Na2Ga2GeS6 (space group Fdd2), Si_Ge, 1 in every 4 substituted; LDA (remark: doubtful: it includes the strain energy of another functional's geometry); substitution energy: -1.06 eV
ordered YSc2.5Al0.5N4 (space group C2/m), O_N (next to 4 Sc and 2 Y), 1 in every 16 substituted; HSE06 (remark: doubtful: it includes the strain energy of another functional's geometry); substitution energy: -2.99 eV
Pb5Sn2Se2Te5 (space group Cm), Ge_Sn (next to 3 Se and 3 Te), 1 in every 6 substituted; PBEsol; substitution energy: 0.59 eV
α-PbO2 (space group Pbcn), Ni substituting for Pb, 1 in 8; mBEEF (remark: doubtful: it includes the strain energy of another functional's geometry); substitution energy: 1.63 eV
RhCu3Al6 (space group P3m1), Sn_Al (site 1 of 6), 1 in every 18 substituted; r²SCAN+SOC; substitution energy: 1.02 eV
α-Ti3AlC2, Fe_Al, 1 in every 8 substituted; HSE06; substitution energy: 1.78 eV
Sc5Ge3 (space group P6_3/mcm), Mo_Sc (8-fold site), 1 in every 20 substituted; r2SCAN; substitution energy: 1.37 eV
Ba3ScSn2O9 (space group P-3m1), Ge_Sn, 1 in every 6 substituted; r2SCAN; substitution energy: 0.35 eV
La2Pd2Cu (space group C2/m), Mn substituting for Cu, 1 in 6; r2SCAN; substitution energy: 0.12 eV
HfPd12In3 (space group P4/mmm), Pt substituting for Pd (site 2 of 5), 1 in 24; r²SCAN+SOC (remark: doubtful: it includes the strain energy of another functional's geometry); substitution energy: 0.08 eV
Ca2Ru3CoB4 (space group P-4m2), N_B (next to 4 Ru), 1 in every 16 substituted; optB88-vdW (remark: doubtful: it includes the strain energy of another functional's geometry); substitution energy: 0.16 eV
Ga4NAs3 (space group Amm2), Si_Ga (next to 2 N), 1 in every 16 substituted; PBEsol; substitution energy: -0.28 eV
Pt5Au (space group P4/mmm), Al substituting for Pt (site 3 of 3), 1 in 20; r2SCAN; substitution energy: -2.95 eV
VPt3Te8 (space group P-3m1), Bi substituting for Pt (site 2 of 2), 1 in 9; PET-OMat-S (machine-learned potential) (remark: doubtful: it includes the strain energy of another functional's geometry); substitution energy: 1.67 eV
A15 Mo3Ir, Ga_Ir, 1 in every 8 substituted; vdW-DF (remark: doubtful: it includes the strain energy of another functional's geometry); substitution energy: 0.06 eV
Ru3Ir (space group P6_3/mmc), Cu_Ru, 1 in every 18 substituted; GAM (remark: doubtful: it includes the strain energy of another functional's geometry); substitution energy: 1.03 eV
ordered Mg0.5Hg0.5S (space group Cm), Cu_Mg (site 2 of 2), 1 in every 8 substituted; LDA (remark: doubtful: it includes the strain energy of another functional's geometry); substitution energy: 3.37 eV
wurtz-stannite MgCu2SiS4, Sb_Si, 1 in every 4 substituted; PBEsol; substitution energy: 2.58 eV
cubic Ti2C, Ge_Ti, 1 in every 32 substituted; PBEsol; substitution energy: 2.57 eV
LaRhSn5 (space group P4/mmm), Sb substituting for Sn (11-fold site), 1 in 20; PBEsol; substitution energy: 0.29 eV
2H-WTe2, As_Te, 1 in every 16 substituted; PET-OMAD-S (machine-learned potential) (remark: doubtful: it includes the strain energy of another functional's geometry); substitution energy: 0.35 eV
TaMoAs2 (space group P-3m1), Ti_Mo, 1 in every 9 substituted; PET-OMat-S (machine-learned potential); substitution energy: -1.74 eV
Ti2Zn5Sn (space group Pbam), Ag substituting for Zn (site 3 of 3), 1 in 20; r2SCAN; substitution energy: 0.62 eV
Sr2SnO4 (space group P42/ncm, #138), Re-for-Sn substitution, 1 out of 4; r2SCAN; substitution energy: 1.17 eV
MgPb3Sn2Te6 (space group P-1), S substituting for Te (next to 3 Pb and 3 Sn), 1 in 18; LDA (remark: doubtful: it includes the strain energy of another functional's geometry); substitution energy: -0.34 eV
CuCr2Te4 (space group I41/amd), Bi substituting for Cu, 1 in 4; SevenNet-0 (machine-learned potential); substitution energy: 1.09 eV
Mn6CoPt (space group P4/mmm), Ni_Co, 1 in every 4 substituted; PET-OMat-S (machine-learned potential); substitution energy: 0.15 eV
Rb2Ag2ZrSe2Te2 (space group C2), K substituting for Rb, 1 in 8; MACE-MPA-0 (machine-learned potential); substitution energy: 0.08 eV
CoPt2Ni (space group Cm), Au_Ni (site 3 of 3), 1 in every 12 substituted; BEEF-vdW (remark: doubtful: it includes the strain energy of another functional's geometry); substitution energy: 0.69 eV
Sc2Cu2Zn3 (space group C2/m), Cd_Zn (12-fold site), 1 in every 12 substituted; GAM (remark: doubtful: it includes the strain energy of another functional's geometry); substitution energy: 0.39 eV
LuAlNb2O8 (space group P1), Ti_Nb (6-fold site), 1 in every 6 substituted; PBEsol (remark: doubtful: it relaxed to a cell whose proportions differ from the given one's by over 8%); substitution energy: 1.73 eV
B2 CoGa (space group Pm-3m), As_Co, 1 in every 16 substituted; PET-OMat-S (machine-learned potential); substitution energy: 2.78 eV